formula	symmetry	case	functional	remark	result
η-AuSn4 (010)	#68	slab thickness = 17.6 Å	DFT (LDA)	doubtful: it includes the strain energy of another functional's geometry	surface energy 0.48 J/m2
NaAlSe2 (001)	#12	slab thickness = 11.3 Å	DFT-PBEsol	-	ionization energy 6.24 eV
Ti8C4NO3	#166	neutral Ti vacancy (V_Ti) (next to 3 C, 1 N and 2 O), 32 atoms/cell	DFT (r2SCAN)	-	density of states within about 0.4 eV of the Fermi level 0.333 states/eV per atom
Ti5S4	#87	substitutional Se impurity at the S site (Se_S), 1/12 substitution	hybrid DFT (HSE06)	-	substitution energy 0.54 eV